Task: estimate the r²SCAN result for a Ga atom (with a share of the trapped electrons; neighbours O at 1.87, 1.99, 2.02 and 2.02 Å; nearest metal In at 2.96 Å; 1.79 Å from the defect) at an O vacancy (charge 0; the missing O was bonded to 3 In and 1 Ga; nearest metals Ga at 1.8 Å, In at 2.0 Å, In at 2.0 Å, In at 2.8 Å and In at 3.6 Å) in amorphous ternary oxide containing indium and gallium in a mole ratio of 1 to 2 (remark: a learned potential made the glass).
Answer: gain of s electrons in the atom's sphere (relative to the same atom without the defect) 0.06

Task: estimate the r²SCAN result for a Zn atom (with a share of the trapped electrons; neighbours O at 1.89 and 1.99 Å; nearest metal Zn at 2.41 Å; 4.13 Å from the defect) at interstitial H (charge -1; as a hydroxyl; nearest metals Ga at 2.4 Å, Ga at 2.6 Å, Zn at 2.6 Å, Zn at 2.8 Å and Zn at 3.0 Å) in amorphous ternary oxide containing gallium and zinc in a mole ratio of 1 to 2 (remark: a learned potential made the glass; metals trap two of the electrons, and in HSE06 such forms are almost never as stable as charge +1).
Answer: gain of s electrons in the atom's sphere (relative to the same atom without the defect) 0.15

Q: What does r²SCAN give for a Zn atom (with a share of the trapped electrons; neighbours O at 1.98, 2.04 and 2.05 Å; nearest metal Ga at 2.44 Å; 3.76 Å from the defect) at interstitial H (charge -1; as a hydroxyl; nearest metals Zn at 2.4 Å, In at 2.7 Å, In at 3.1 Å, Ga at 3.1 Å and Ga at 3.2 Å) in amorphous 4:1:1 indium-gallium-zinc oxide (remark: a learned potential made the glass; it may ionize in a larger cell; metals trap two of the electrons, and in HSE06 such forms are almost never as stable as charge +1; includes a lasting rearrangement of the glass)?
A: The gain of s electrons in the atom's sphere (relative to the same atom without the defect) is 0.08.

Task: estimate the r²SCAN result for an In atom (with a share of the trapped electrons; neighbours O at 2.17, 2.21, 2.26, 2.32 and 2.36 Å; nearest metal In at 2.87 Å; 2.81 Å from the defect) at interstitial H (charge -1; as a hydroxyl; nearest metals Ga at 2.4 Å, In at 2.5 Å, In at 2.7 Å, In at 2.7 Å and In at 2.8 Å) in amorphous In-Ga oxide (In:Ga = 2:1) (remark: a learned potential made the glass; metals trap two of the electrons, and in HSE06 such forms are almost never as stable as charge +1).
Answer: gain of s electrons in the atom's sphere (relative to the same atom without the defect) 0.09